{"compound": "MnAl12", "space_group": "Im-3", "system": "-0.75% biaxial strain in the (001) plane", "method": "PBEsol+DMFT", "theoretical Eg [eV]": 0.00}